Computed values

| Formula | Symmetry | Case | Functional | Remark | Result |
|---|---|---|---|---|---|
| wurtzite AlN with In on 4.17% of the cation sites | - | stress-free, one quasi-random Al46In2N48 cell, uniform polarization reversal through the layered hexagonal structure | r2SCAN meta-GGA | the same calculation in r2SCAN+rVV10 missed its lab check; real films switch at far lower fields | ideal coercive field from the steepest point of the switching energy profile, forward 33.8 MV/cm; intrinsic coercive field for backward switching, from the steepest slope of the energy path 33.8 MV/cm |
| zinc-blende InP | F-43m | interstitial Pd | HSE06 hybrid DFT | - | nearest-neighbor Pd-P distance (charge state +1) 2.40 Å; nearest-neighbor Pd-P distance (charge state 0) 2.46 Å |
| Rh(211) slab with a NH adsorbate layer | - | 1.07 nm² cell | r2SCAN+rVV10//rev-vdW-DF2 | the slab's lower magnetic state isn't used | E_f per adsorbate at 13.1 nm⁻² (average, referenced to NH3(g) and H2(g)) 0.42 eV; E_f per adsorbate at 15.0 nm⁻² (average, referenced to NH3(g) and H2(g)) 0.52 eV; E_f per adsorbate at 16.9 nm⁻² (average, referenced to NH3(g) and H2(g)) 0.67 eV |
| amorphous SiO2 surface with an OH density of 4.1 nm⁻² | - | reaction O-[C2H6ClSi]* + HfCl4 → O-HfCl3* + [C2H6ClSi]Cl at a full inhibitor layer of dichlorodimethylsilane (bound by SiMe2Cl2 + H* → SiC2H6Cl* + HCl; 2.8 per nm²), 1.45 nm² cell, gas at 10 Pa | transition-state theory on optB88-vdW//r2SCAN+rVV10 | not checked against measurements; one patch of a glass that a learned potential made; the slab has a lower form; with estimated vibrations | log10 of the forward rate constant from the adsorbed state (s⁻¹) at 250 °C -5.5 |
| beta-LiAg | Pm-3m | - | r2SCAN with spin–orbit coupling | not checked against measurements | product of bulk resistivity and electron mean free path, ρ₀λ, for constant mean free path 9.87 ×10⁻¹⁶ Ω m² |
| gaseous MnCl(CO)4 | - | name: tetracarbonylchloromanganese | ωB97X-D3(BJ) | - | Hirshfeld atomic charge of Mn 0.04 e; Hirshfeld atomic charge of Cl -0.24 e; least positive Hirshfeld partial charge among the CO ligands 0.01 e; Hirshfeld charge of the most positive CO ligand 0.08 e |
| one Fe atom on free-standing pristine monolayer 1H-NbS2 | - | - | RPBE on rev-vdW-DF2 geometries | not checked against measurements; assumes that the spin changes freely | trans-sheet penetration energy barrier measured from the as-landed position 2.58 eV |
| amorphous InGaZnO4 of low density (5.24 g/cm³) | - | O atom (bonded to 2 In and 2 Ga at 1.84 to 2.44 Å), defect-free, quenched sample 8 | r2SCAN with semicore states | such values missed their lab check; a learned potential made the glass | ¹⁷O QCC (C_Q) 3.68 MHz |
| one Li atom on a perfect GaSe monolayer without a substrate | - | where it lands | r2SCAN+rVV10 | the spin state depends on the k-mesh | Hirshfeld-partitioned spin magnetization on Li 0.04 μB; total spin moment M_tot 1 μB |
| acid dissociation [Zn(HSO4)(H2O)5]⁺ ⇌ [Zn(SO4)(H2O)5] + H⁺ in water | - | ligand, in any protonation state: sulfate | PBE0-D3(BJ)/SMD//B3LYP-D4 with 12 explicit outer waters | the same calculation in ωB97M-V/SMD missed its lab check; the method's mean absolute error on like measurements is 2.2 log units | pKa value at 25 °C -1.8 |
| perovskite-structured SrHfO3 | - | stress-free, space group Pnma | DFT (PBEsol) | not checked against measurements | wavenumber of the lowest-lying optic mode at the Brillouin-zone centre (20-atom cell, no LO–TO splitting) 84 cm-1; highest zone-centre optical phonon frequency in the 20-atom cell without LO-TO splitting 809 cm-1 |
| amorphous HfO2 surface with an OH density of 6.7 nm⁻² | - | reaction C2H5S* → C2H4 + S* + H* at a full inhibitor layer of ethanethiol (bound by EtSH + OH* → C2H5S* + H2O; 3.3 per nm²), 1.19 nm² cell | transition-state theory on r2SCAN+rVV10 | this method missed its lab check on layers' densities and losses; one patch of a glass that a learned potential made; the reference surface relaxed to a lower form; with estimated vibrations | lg(r_net / s⁻¹) per site, competing pathways excluded, T = 150 °C -10.4; lg(r_net / s⁻¹) per site, competing pathways excluded, T = 250 °C -6.0; lg(r_net / s⁻¹) per site, competing pathways excluded, T = 350 °C -3.1; lg(r_net / s⁻¹) per site, competing pathways excluded, T = 450 °C -0.9 |